Simulation summary

NaReO4 (I41/a), (001) surface, 11.5 Å film
functional: PBEsol
ionisation energy: 8.0 eV

rhombohedral Ga2SeS (R3m), sheet, thickness of 2 layers
functional: LDA
energy of cleavage: 0.2 J/m²

Lu2FeNi3B4C2 (C222)
functional: LDA
density ρ: 8.971 g/cc
nearest-neighbor distance averaged over all atoms: 1.822 Å
a: 4.819 Å
lattice constant b: 10.34 Å
c lattice constant: 4.821 Å
mean separation ⟨d⟩ between nickel and its 4 closest neighbors: 2.048 Å

orthorhombic ScInN2 (Pmn21), substitutional S impurity at the N site (S_N) (next to 1 In and 3 Sc), substituted fraction x = 1/16
functional: r²SCAN
a: 3.550 Å
lattice constant b: 7.017 Å
c lattice constant: 5.002 Å
average bond length at the dopant site (4 nearest neighbors): 2.489 Å
ΔV_atom/V_atom: 3.939 %

rhombohedral In3Ga3PAs5 (R3), substitutional Cd impurity at the In site (Cd_In) (site 3 of 3), substituted fraction x = 1/12
functional: PBE
remark: doubtful: it includes the strain energy of another functional's geometry
substitution energy: 0.7 eV

monoclinic TiGeSi (001) surface (C2/c), thickness t = 8.7 Å
functional: PET-OMAD-S (machine-learned potential)
specific surface energy: 1.8 J/m²

cubic yttrium sesquioxide, substitutional Sc impurity at the Y site (Sc_Y) (site 2 of 2), substituted fraction x = 1/16
functional: PBE
a: 10.59 Å
average bond length at the dopant site (6 nearest neighbors): 2.179 Å
ΔV_atom/V_atom: -1.276 %

monoclinic CuCrBr4 (P2/m), sheet, thickness of 2 layers
functional: optB88-vdW
WF: 5.5 eV

InGa5As5Sb (P3m1), neutral Sb-on-Ga antisite (site 5 of 5), 36-atom cell, from the pure elements
functional: PBE
remark: doubtful: it includes the strain energy of another functional's geometry
E_form: 2.1 eV

orthorhombic Cd3SeTe2 (Imm2)
functional: PBEsol
remark: doubtful: it includes the strain energy of another functional's geometry
formation energy per atom: -0.4 eV per atom

tetragonal silver aluminum ditelluride (I-42d), substitutional In impurity at the Al site (In_Al), substituted fraction x = 1/10
functional: optB88-vdW
remark: doubtful: it includes the strain energy of another functional's geometry
substitution energy: 0.6 eV

orthorhombic Fe2CoNi (Pmmm), substitutional Ru impurity at the Co site (Ru_Co), 12.5% Ru doping
functional: PBEsol
a: 2.477 Å
lattice constant b: 3.500 Å
c lattice constant: 4.977 Å
average bond length at the dopant site (12 nearest neighbors): 2.505 Å
ΔV_atom/V_atom: 0.167 %

TiS3 (P21/m), P substituting for S (site 2 of 3), 1 in 24
functional: r²SCAN+D3(BJ)
substitution energy: 2.4 eV

rhombohedral Ga3AlAs2Sb2 (R3m)
functional: PW91
calculated E_LUMO − E_HOMO: 0.000 eV

In3GaS4, sheet
functional: r²SCAN
calculated band gap Eg: 2.2 eV

rhombohedral Sn2S3Se (R-3m)
functional: PBE
cell volume per atom: 25 Å³/atom

LiF (I4/mmm), neutral Li vacancy, under +0.5% of biaxial strain in the (001) plane, 32-atom cell, F-rich
functional: SevenNet-0+D3(BJ) (machine-learned potential)
E_form: 0.1 eV

cubic Co2FeSi (110) surface (Fm-3m), thickness t = 7.8 Å
functional: r²SCAN
remark: doubtful: it includes the strain energy of another functional's geometry
specific surface energy: 2.3 J/m²

monoclinic RuCoSi2 (100) surface (P21), thickness t = 9.2 Å
functional: PBE
specific surface energy: 2.3 J/m²

Sb2Se2Te (R3m), sheet, 1 layer
functional: HSE03
calculated band gap Eg: 1.0 eV

HfZrSiGe (Pmn21)
functional: PBE
calculated band gap Eg: 0.0 eV

orthorhombic Pt2SnSi (Pmn21)
functional: LDA
average DOS within approximately ±0.2 eV of the Fermi level: 0.284 states/eV per atom

trigonal CdHgSTe (11-20) surface (P3m1), thickness t = 4.3 Å
functional: LDA
electron affinity: 3.9 eV

Mo3Se2S4, sheet
functional: HSE06
electron affinity: 4.0 eV

rhombohedral Cd3Hg2S4Se (11-20) surface (R3m), thickness t = 6.4 Å
functional: PBEsol+D3
calculated band gap Eg: 1.5 eV

tetragonal TaWAl6 (P4/mmm), neutral W on the Ta site (W_Ta), supercell size: 32 atoms
functional: PBEsol
remark: doubtful: the cells may differ in a second way, such as a distortion that only some of them made, so their differences needn't come from the stated change
average DOS within approximately ±0.4 eV of the Fermi level: 0.377 states/eV per atom

monoclinic Au5CuSn6 (C2/m)
functional: MACE-MPA-0 (machine-learned potential)
cell volume per atom: 23 Å³/atom

trigonal PtPdSi (P31m), neutral Si vacancy (V_Si) (next to 6 Pd and 3 Pt), supercell size: 27 atoms
functional: LDA
average DOS within approximately ±0.4 eV of the Fermi level: 0.357 states/eV per atom

rhombohedral Al2PAs (R3m), biaxial ε∥ = +1.2% in (0001) ∥ {111}_cubic
functional: rSCAN
calculated largest Eg near the Fermi energy: 1.774 eV
calculated E_LUMO − E_HOMO: 1.774 eV

orthorhombic CaMgSnPBr3 (Pmmm)
functional: SCAN
formation energy per atom: -1.2 eV per atom

zinc blende tin monocarbide (110) surface, hydrogen-terminated film, 9.0 Å thick
functional: PBE
surface formation energy with respect to the bulk and H2 molecules: -0.238 J/m²

orthorhombic platinum monosilicide (001) surface (Pnma), thickness t = 9.0 Å
functional: LDA
remark: doubtful: it includes the strain energy of another functional's geometry
specific surface energy: 1.8 J/m²